{"compound": "rhombohedral aluminum trihydride (11-20) surface", "space_group": "R-3c, #167", "system": "11.0 Å thick film", "method": "PBEsol", "slab thickness between the outermost nuclei [Å]": 10.88, "min. internuclear distance [Å]": 1.603}
{"compound": "Ta2O5", "space_group": "Cmmm", "system": "N substituting for O (site 1 of 3), 1 in 20", "method": "PBE", "cell spin magnetic moment [μB]": 1, "largest local magnetic moment (spin contribution) [μB]": 0.674}
{"compound": "orthorhombic Ge5Si (010) surface", "space_group": "Imm2, #44", "system": "H-terminated 12.1 Å slab", "method": "PBE0@PBE", "ionization potential [eV]": 5.0}
{"compound": "tetragonal HfBiZn (110) surface", "space_group": "P4/mmm, #123", "system": "9.1 Å thick film", "method": "PBEsol", "remark": "doubtful: the cells may differ in a second way, such as a distortion that only some of them made, so their differences needn't come from the stated change", "γ_surf [J/m²]": 0.7}
{"compound": "rhombohedral CoNiSi2As2 (11-20) surface", "space_group": "R3m, #160", "system": "8.2 Å thick film", "method": "LDA", "workfunction [eV]": 4.8}
{"compound": "monoclinic LiAsSe2 (110) surface", "space_group": "C2/m, #12", "system": "5.4 Å thick film", "method": "PBEsol", "γ_surf [J/m²]": 0.2}
{"compound": "zinc-blende CdTe", "space_group": "F-43m", "system": "(110) surface, 7.0 Å film", "method": "HSE06@PBE", "calculated bandgap [eV]": 2.1, "expt.": "bulk CdTe (F-43m): band gap 1.45 eV (bulk)"}
{"compound": "monoclinic Ni3CuAuAg3Sn4", "space_group": "P2/m, #10", "method": "PBE", "mean Au–neighbor distance (12 nearest neighbors) [Å]": 2.909, "mean Cu–neighbor distance (12 nearest neighbors) [Å]": 2.897}